amorphous Al2O3 in contact with 1L-WS2 by dielectric-dependent PBE0 (remark: a learned potential made the glass; this method failed its lab check) -> calculated insulator bandgap Eg 7.250 eV